Simulation summary

Co3Cu3Cd2N2 [P-4m2] (+2.4% biaxial strain in the (001) plane) was studied in PBE, where its electronic DOS in a window of about ±0.2 eV centered on the Fermi energy equals 0.453 states/eV per atom, its spin polarisation near the Fermi level equals -39.69 %, its maximum site-projected spin moment equals 1.037 μ_B, its strain energy E_s equals 10.23 meV per atom and its ⟨σ_∥⟩ (tension positive) equals 5.539 GPa. Pd2CoNiTi2Si2 [Pm] was studied in LAK, where its electronic DOS in a window of about ±0.2 eV centered on the Fermi energy equals 0.603 states/eV per atom. ZnHgSe2 [P4/mmm] (at 1.5 GPa) was studied in PBE, where its electronic DOS in a window of about ±0.2 eV centered on the Fermi energy equals 0.330 states/eV per atom and its average Fermi velocity equals 7.135 10⁵ m/s. Hf4ZrC4O [R3m] was studied in r2SCAN, where its electronic DOS in a window of about ±0.2 eV centered on the Fermi energy equals 0.275 states/eV per atom. Hf2ZrC3 [I4/mmm] was studied in rSCAN, where its electronic DOS in a window of about ±0.2 eV centered on the Fermi energy equals 0.120 states/eV per atom. Within r2SCAN, Fe3Ni3AlSb [Amm2] (+1.5% biaxial strain in the (001) plane) is found to have an electronic DOS in a window of about ±0.2 eV centered on the Fermi energy of 0.788 states/eV per atom, a spin polarisation near the Fermi level of -51.65 % and a maximum site-projected spin moment of 2.638 μ_B. SrFeCO2 [P4/mmm] (-4.5% uniaxial strain along [001]) was studied in PW91+U, where its electronic DOS in a window of about ±0.2 eV centered on the Fermi energy equals 0.207 states/eV per atom, its spin polarisation near the Fermi level equals 27.62 %, its maximum site-projected spin moment equals 2.931 μ_B, its strain energy E_s equals 17.50 meV per atom and its uniaxial stress σ (positive in tension) equals -10.72 GPa. Within r2SCAN+rVV10, WGe2 [I4/mmm] is found to have an electronic DOS in a window of about ±0.2 eV centered on the Fermi energy of 0.202 states/eV per atom and an average Fermi velocity of 4.743 10⁵ m/s. Re2SeTe3 [P3m1] was studied in r2SCAN+rVV10, where its electronic DOS in a window of about ±0.2 eV centered on the Fermi energy equals 0.461 states/eV per atom, its spin polarisation near the Fermi level equals 65.00 % and its maximum site-projected spin moment equals 1.026 μ_B. Within LDA, an ultrathin sheet of SbNbTe4 is found to have an electronic DOS in a window of about ±0.2 eV centered on the Fermi energy of 0.586 states/eV per atom. Within PBE, Sm2YCdZn4 [R-3m] (-1% uniaxial strain along [0001]) is found to have an electronic DOS in a window of about ±0.2 eV centered on the Fermi energy of 1.839 states/eV per atom, a spin polarisation near the Fermi level of 69.71 % and a maximum site-projected spin moment of 5.576 μ_B. Within r2SCAN, tetragonal TiH2 is found to have an electronic DOS in a window of about ±0.2 eV centered on the Fermi energy of 0.332 states/eV per atom. 3R-TaSe2 was studied in PBE+D3(BJ), where its electronic DOS in a window of about ±0.2 eV centered on the Fermi energy equals 0.782 states/eV per atom and its average Fermi velocity equals 2.765 10⁵ m/s. HfWO5 [Pm] (+4.5% biaxial strain in the (100) plane) was studied in PBE (remark: doubtful), where its electronic DOS in a window of about ±0.2 eV centered on the Fermi energy equals 0.120 states/eV per atom. Within PBEsol, PdNi [P-3m1] is found to have an electronic DOS in a window of about ±0.2 eV centered on the Fermi energy of 1.962 states/eV per atom, an average Fermi velocity of 2.055 10⁵ m/s, a spin polarisation near the Fermi level of -74.09 % and a maximum site-projected spin moment of 0.786 μ_B. Within LDA, Pd [Fm-3m] (-1% biaxial strain in the (001) plane) is found to have an electronic DOS in a window of about ±0.2 eV centered on the Fermi energy of 2.037 states/eV per atom, an average Fermi velocity of 3.094 10⁵ m/s, a strain energy E_s of 1.391 meV per atom and a ⟨σ_∥⟩ (tension positive) of -1.793 GPa. Within SCAN, Ti9Nb [P-6m2] is found to have an electronic DOS in a window of about ±0.2 eV centered on the Fermi energy of 1.104 states/eV per atom. SrRu2As2 [I4/mmm] was studied in PBEsol, where its electronic DOS in a window of about ±0.2 eV centered on the Fermi energy equals 0.341 states/eV per atom. Fe2PtNi5 [P4/mmm] was studied in PBEsol, where its electronic DOS in a window of about ±0.2 eV centered on the Fermi energy equals 0.785 states/eV per atom, its spin polarisation near the Fermi level equals -60.19 % and its maximum site-projected spin moment equals 2.916 μ_B. Within r2SCAN, TaVS5 [Pm] is found to have an electronic DOS in a window of about ±0.2 eV centered on the Fermi energy of 0.405 states/eV per atom. Within r2SCAN, Mg7Nb [Fm-3m] (remark: doubtful) is found to have an electronic DOS in a window of about ±0.2 eV centered on the Fermi energy of 0.331 states/eV per atom. Ag3Sb [Pmm2] (+4.5% shear strain between [001] and [010]) was studied in r2SCAN, where its electronic DOS in a window of about ±0.2 eV centered on the Fermi energy equals 0.278 states/eV per atom, its average Fermi velocity equals 9.552 10⁵ m/s, its strain energy E_s equals 3.592 meV per atom and its stress in shear equals 1.249 GPa. Zr6NiTe2 [P-62m] was studied in PBEsol, where its electronic DOS in a window of about ±0.2 eV centered on the Fermi energy equals 0.598 states/eV per atom. Co3Al [Pmmn] was studied in PBEsol, where its electronic DOS in a window of about ±0.2 eV centered on the Fermi energy equals 1.235 states/eV per atom, its spin polarisation near the Fermi level equals -64.98 % and its maximum site-projected spin moment equals 1.251 μ_B.